Simulation summary

| Formula | Symmetry | System | Theory | Result |
|---|---|---|---|---|
| Mg₂Cd₂Hg₂TeS₅ | C2, no. 5 | +3% uniaxial strain along [010] | HISS | volume per atom 25.9 Å3/atom |
| Sb₂Te₂SeS | P-1, no. 2 | - | DFT-PBEsol | enthalpy of formation -0.12 eV per atom |